Eu$_2$MgSi$_2$O$_7$ (P$\bar{4}$2$_1$m) by r²SCAN → mean phonon frequency 420 cm-1, Debye temperature of the mean phonon frequency 807 K, widest phonon gap 184 cm-1, zero point energy 78.2 meV/atom, isochoric specific heat at 298 K 0.425 J/(g K)
Cs$_2$CuF$_4$ (Cmce) by r²SCAN → mean phonon frequency (Cs) 70 cm-1, mean phonon frequency (Cu) 208 cm-1, mean phonon frequency (F) 240 cm-1
mixed-valence perovskite CsAuCl$_3$ by r²SCAN with spin–orbit coupling (remark: The undoped crystal's own electrons and holes change the coefficient by 10 μV/K or more up to 10¹⁸ per cm³ at 600 K and up to 10¹⁹ at 900 K, and the second set's often at heavier doping and lower temperature too. Those values, of which some even have their sign reversed, hang on the gap, and on giving electrons and holes the same relaxation time. r2SCAN usually makes a gap too narrow. HSE06 gives these bands a gap of 0.94 eV) → undoped Seebeck coefficient (300 K) -77 μV/K, undoped Seebeck coefficient (600 K) -52 μV/K, undoped Seebeck coefficient (900 K) -39 μV/K
CaMnOSe (Cmc2$_1$) by r²SCAN and HSE06 → largest shear thickness coupling k2 5.2 %, largest clamped film e31f 0.48 C/m², largest harvesting figure 2.6 GPa